Computed values

Formula; Symmetry; Case; Method; Ru-Si bond length (most elongated bond of this type) under a tensile strain of 0% [Å]; Ru-Si bond length (most elongated bond of this type) under a tensile strain of 1% [Å]; Ru-Si bond length (most elongated bond of this type) under a tensile strain of 2.5% [Å]; Ru-Si bond length (most elongated bond of this type) under a tensile strain of 5% [Å]
RuSi; Pm-3m; in tension along [211], other stresses relaxed; r2SCAN; 2.523; 2.548; 2.585; 2.648